Simulation summary

BiCoO5P [P21/c, #14] / r²SCAN+U / compression modulus: 89 GPa
MgSb6S8I4 [P-1, #2] / r²SCAN+rVV10 / hull distance: 0.0 meV atom⁻¹ / energy of cohesion: 3.08 eV per atom / mass per unit volume: 4.68 g/cm^3 / formation enthalpy with spin-orbit coupling: -0.491 eV per atom
niobium zinc nitride Nb6Zn6N [Fd-3m, #227] / r2SCAN / CIELAB lightness L*: 79 / redness (a*): 0.00 / CIELAB b*: 1 / CIELAB chroma C*: 1
lanthanum iridium copper silicide La2Ir2CuSi3 [Amm2, #38] / r2SCAN / formation enthalpy: -0.96 eV per atom
CsYZnSe3 [Cmcm] / r²SCAN with spin–orbit coupling / SOC-induced valence-band spin splitting: 0.00 meV / valence-band spin-splitting constant: 0.00 eV Å / conduction-band spin splitting: 0.00 meV / conduction band spin splitting parameter α_c: 0.00 eV Å
intermetallic Fe4Ni3 [I4/mmm, #139] / r2SCAN / interband part of Im ε(ω) at a photon energy of 3 eV: 14 / interband part of Im ε(ω) at a photon energy of 5 eV: 5.7
strontium manganese cobalt phosphide SrMnCoP2 [I-4m2, #119] / r2SCAN / d ln μ/d ln V of the magnetic moment μ: 1.45 / B: 63.7 GPa
CoAsTe [Pmn21, #31] / r2SCAN / second-order elastic constant C11: 206 GPa / second-order elastic constant C12: 88.9 GPa / second-order elastic constant C13: 35.4 GPa / second-order elastic constant C22: 193 GPa / second-order elastic constant C23: 53.8 GPa / second-order elastic constant C33: 271 GPa
intermetallic RhPt [C2/m, #12] / r2SCAN / interband part of Im ε(ω) at a photon energy of 0.5 eV: 198 / interband part of Im ε(ω) at a photon energy of 0.75 eV: 88 / interband part of Im ε(ω) at a photon energy of 1 eV: 60 / interband part of Im ε(ω) at a photon energy of 1.25 eV: 46 / interband part of Im ε(ω) at a photon energy of 1.5 eV: 37 / interband part of Im ε(ω) at a photon energy of 2 eV: 26
RhAsP [P21/c] / r2SCAN / m*_DOS (electrons): 3.1 m0 / N_c at 300 K: 1.4e+20 cm^-3 / energy difference between the first and second conduction bands: 0.00 eV / effective mass of a hole (m*_h): 0.39 m0 / m_h* (DOS): 0.51 m0 / N_V (300 K): 9.2e+18 cm^-3
yttrium tin iodide Y2SnI2 [P-3m1, #164] / r²SCAN+rVV10 shifted to the HSE06 gap / calculated onset energy in excess of the band gap E_g: 0.59 eV / absorption threshold for vertical transitions at α = 10 μm⁻¹: 0.91 eV / α_dir(589 nm): 20 per μm / theoretical maximum power conversion efficiency of a 0.5 μm thick solar cell from direct absorption: 1.9 %
Sc2SbO [Pmmn, #59] / r2SCAN / volume-normalised absorption cross-section of a small spherical particle in water over 400–700 nm: 14 μm²/μm³ / volume-normalised absorption cross-section of a small spherical particle in water over 700–1350 nm: 8.9 μm²/μm³
AgTa2F11 [Ibam] / r2SCAN / average net Bader charge per Ag atom: 0.90 e / average net Bader charge per Ta atom: 3.29 e / average net Bader charge per F atom: -0.68 e
lanthanum yttrium oxide LaY3O6 [Ia-3, #206] / r2SCAN / Bader volume averaged over La sites: 19.0 Å^3 / Bader volume averaged over Y sites: 13.2 Å^3 / Bader volume averaged over O sites: 16.5 Å^3
intermetallic CoNi3 [Pmm2, #25] / r2SCAN / plasma frequency: 6.63 eV / rms Fermi velocity ⟨v_F²⟩^(1/2): 3.62 ×10⁵ m/s / product of resistivity and mean free path: 5.97 ×10⁻¹⁶ Ω m² / plasma frequency along the direction where it is lowest: 6.29 eV / Drude plasma energy (maximum over directions): 7.16 eV / product of resistivity and electron mean free path along the most favourable axis: 4.83 ×10⁻¹⁶ Ω m²
Sc6SiAs2Se3 [C2/m, #12] / r2SCAN / volume per atom: 20.5 Å³ per atom